First-principles data

| formula | space group | system | method | remark | result |
|---|---|---|---|---|---|
| Zr2FeN | P63/mmc | - | HSE06 | - | DOS near E_F (about ±0.2 eV) 0.283 states/eV per atom; degree of spin polarisation around E_F 26.38 %; maximum spin magnetic moment on a single atom 2.437 μB |
| HfPd | P4/nmm | -1.5% biaxial strain in the (110) plane | PBEsol | - | DOS near E_F (about ±0.2 eV) 0.798 states/eV per atom; mean magnitude of the group velocity on the Fermi surface 2.962 10⁵ m/s; strain energy 8.632 meV/atom; mean in-plane stress σ_∥ (positive = tensile) -4.867 GPa |
| AuRhMg4 | Cmmm | - | WC | - | DOS near E_F (about ±0.2 eV) 0.403 states/eV per atom |
| barium iridium trioxide | P63/mmc | - | r2SCAN | - | DOS near E_F (about ±0.2 eV) 0.474 states/eV per atom |
| CV2 | P-3m1 | (11-20) biaxial strain, ε = +1% | PBEsol | - | DOS near E_F (about ±0.2 eV) 0.527 states/eV per atom; mean magnitude of the group velocity on the Fermi surface 2.095 10⁵ m/s; strain energy 3.299 meV/atom; mean in-plane stress σ_∥ (positive = tensile) 4.944 GPa |
| Nb5Ir | Cmmm | at 4 GPa | MS2 | - | DOS near E_F (about ±0.2 eV) 0.573 states/eV per atom |
| Ti3Sb | Pm-3n | -2.4% biaxial strain in the (001) plane | revTPSS | - | DOS near E_F (about ±0.2 eV) 1.620 states/eV per atom |
| Sn2Li2Y | P4/nmm | - | r2SCAN | doubtful: it relaxed to a cell whose proportions differ from the given one's by over 8% | DOS near E_F (about ±0.2 eV) 0.380 states/eV per atom |
| InCa2 | Cmcm | - | LDA | doubtful | DOS near E_F (about ±0.2 eV) 0.776 states/eV per atom |
| NiTa7 | Im-3m | - | AM05+SOC | - | DOS near E_F (about ±0.2 eV) 1.000 states/eV per atom |
| VMn2Ge | P4/mmm | on the lattice of VMn2Si | PBEsol+SOC | - | DOS near E_F (about ±0.2 eV) 0.736 states/eV per atom; maximum spin magnetic moment on a single atom 0.584 μB; magnitude of the largest atomic orbital magnetic moment 0.009 μB |
| NiOsF6 | R-3 | - | PBEsol+SOC | - | DOS near E_F (about ±0.2 eV) 0.249 states/eV per atom; maximum spin magnetic moment on a single atom 1.608 μB; magnitude of the largest atomic orbital magnetic moment 0.327 μB |
| Al4AgNi2 | I4mm | - | r2SCAN | - | DOS near E_F (about ±0.2 eV) 0.209 states/eV per atom |
| CuClI | P-1 | uniaxial strain ∥ [100]: -0.75% | rev-vdW-DF2 | - | DOS near E_F (about ±0.2 eV) 0.578 states/eV per atom |
| Nb4Mo3Ru | Pmmm | -1% biaxial strain in the (001) plane | r2SCAN | - | DOS near E_F (about ±0.2 eV) 0.548 states/eV per atom; strain energy 4.073 meV/atom; mean in-plane stress σ_∥ (positive = tensile) -3.770 GPa |
| PbW3 | Pm-3n | (111) biaxial strain, ε = +0.5% | r2SCAN | - | DOS near E_F (about ±0.2 eV) 0.571 states/eV per atom; strain energy 0.792 meV/atom; mean in-plane stress σ_∥ (positive = tensile) 1.445 GPa |
| Ge2SnSe2Te2 | C2/m | keeping the Ge2PtSe2Te2 lattice | LDA | - | DOS near E_F (about ±0.2 eV) 0.364 states/eV per atom |
| NiCr3Si4 | R3 | - | PBEsol | - | DOS near E_F (about ±0.2 eV) 0.764 states/eV per atom |
| Pd2Sn3 | P63/mmc | - | r2SCAN+D3(BJ) | - | DOS near E_F (about ±0.2 eV) 0.301 states/eV per atom |
| AlW3Nb3Ti | R3 | +1.5% strain along [11-20], no Poisson relaxation | r2SCAN | - | DOS near E_F (about ±0.2 eV) 0.559 states/eV per atom; strain energy 4.022 meV/atom; uniaxial stress (+ tensile, − compressive) 5.021 GPa |
| Mn2Ba2O5 | P4/mmm | - | r2SCAN-L | not the ground state | DOS near E_F (about ±0.2 eV) 0.245 states/eV per atom; degree of spin polarisation around E_F 71.97 %; maximum spin magnetic moment on a single atom 3.532 μB |
| Ta2Se3 | P21/m | ε_biax = +1.5% in the (100) plane, all other strains zero | r2SCAN | - | DOS near E_F (about ±0.2 eV) 0.416 states/eV per atom; strain energy 5.092 meV/atom; mean in-plane stress σ_∥ (positive = tensile) 2.566 GPa |
| Sc2ZrPd | P4/mmm | - | N12-SX | - | DOS near E_F (about ±0.2 eV) 0.702 states/eV per atom; mean magnitude of the group velocity on the Fermi surface 4.015 10⁵ m/s |
| MoCrW2 | P4/mmm | - | LDA (VWN) | - | DOS near E_F (about ±0.2 eV) 0.578 states/eV per atom; mean magnitude of the group velocity on the Fermi surface 5.233 10⁵ m/s |
| NiPtFe3V | Pmm2 | under 2.5 GPa pressure | PBEsol | doubtful | DOS near E_F (about ±0.2 eV) 0.994 states/eV per atom; degree of spin polarisation around E_F -29.60 %; maximum spin magnetic moment on a single atom 2.554 μB |
| SnAlTa4 | I422 | - | LDA | - | DOS near E_F (about ±0.2 eV) 0.722 states/eV per atom |
| PdSnBi | R-3m | - | rVV10 | - | DOS near E_F (about ±0.2 eV) 0.540 states/eV per atom; polycrystalline shear modulus in the Voigt-Reuss-Hill approximation 7.27 GPa; E_VRH 21.09 GPa; elastic modulus C11 85.86 GPa; elastic modulus C12 63.82 GPa; elastic modulus C13 67.60 GPa |
| Pb2Li2YCa | P-3m1 | - | PBEsol | - | DOS near E_F (about ±0.2 eV) 0.454 states/eV per atom |
| GaSb4P2As3 | R3m | - | SCAN+rVV10 | - | DOS near E_F (about ±0.2 eV) 0.130 states/eV per atom |
| Ir7Mo | P-6m2 | keeping the MoCo7 lattice | AM05 | doubtful | DOS near E_F (about ±0.2 eV) 0.641 states/eV per atom |
| WMo4Ni | P3m1 | - | BEEF-vdW | - | DOS near E_F (about ±0.2 eV) 1.022 states/eV per atom |
| SnCu2Se2Te | Imm2 | - | rev-vdW-DF2 | - | DOS near E_F (about ±0.2 eV) 0.082 states/eV per atom |